Simulation summary

With r2SCAN+rVV10, we obtain for the etch step (*O)SiF3 + HCl(g) → *OH + SiClF3(g) (HCl breaking the last Si-O back bond; once the site has reacted with 2 HF) on α-cristobalite SiO<sub>2</sub>(101) with a surface F concentration of 4.9 × 10¹⁴ atoms/cm² (1.63 nm² supercell) a Si-Cl distance at the transition state (a bond that the reaction forms) of 2.17 Å, a O-H distance at the transition state (a bond that the reaction forms) of 1.29 Å, a Cl-H distance at the transition state (a bond that the reaction breaks) of 2.58 Å, a Si-O distance at the transition state (a bond that the reaction breaks) of 1.77 Å and a lower bound on the transition state's imaginary frequency of 402 cm-1.